First-principles data

| compound | symmetry | method | result |
|---|---|---|---|
| CuHfTi2 | #123 | r2SCAN | density 8.23 g/cm³; energy above competing phases 165 meV/atom; cohesive energy 4.84 eV/atom; states at Fermi level 1.04 per eV per atom |
| F6MnNiZn | #102 | r2SCAN+U | density 4.53 g/cm³; energy above competing phases 4 meV/atom |
| Bi4In8Ga4O21 | Cm | PBEsol | density 7.52 g/cm³; energy above competing phases 58 meV/atom; states at Fermi level 0.05 per eV per atom |
| Gd2O6W | #19 | r2SCAN | density 8.15 g/cm³; energy above competing phases 8 meV/atom; cohesive energy 6.91 eV/atom |
| B6CaCoFe | #44 | r2SCAN | density 4.58 g/cm³; energy above competing phases 67 meV/atom; cohesive energy 5.75 eV/atom; states at Fermi level 0.17 per eV per atom |
| Pt3Rb4S5 | #69 | r2SCAN | density 5.62 g/cm³; energy above competing phases 21 meV/atom; cohesive energy 3.89 eV/atom |
| AsNaO6Te | #150 | r2SCAN+rVV10 | density 5.42 g/cm³; energy above competing phases 69 meV/atom; cohesive energy 4.02 eV/atom |
| In7O12Sn | #205 | r2SCAN | density 6.98 g/cm³; energy above competing phases 21 meV/atom; cohesive energy 4.52 eV/atom; states at Fermi level 0.05 per eV per atom |
| stannite CuGaS4Zn2 | - | r2SCAN | density 4.27 g/cm³; energy above competing phases 3 meV/atom; cohesive energy 3.52 eV/atom |
| Heusler Ag2LiSn | #225 | r2SCAN | density 7.82 g/cm³; energy above competing phases 10 meV/atom; cohesive energy 2.84 eV/atom; states at Fermi level 0.23 per eV per atom |
| Ba5Pd4S2 | #71 | PBEsol | density 6.09 g/cm³; energy above competing phases 79 meV/atom; states at Fermi level 0.09 per eV per atom |
| CN4Y5 | #139 | r2SCAN | density 5.67 g/cm³; energy above competing phases 100 meV/atom; cohesive energy 6.30 eV/atom; states at Fermi level 0.26 per eV per atom |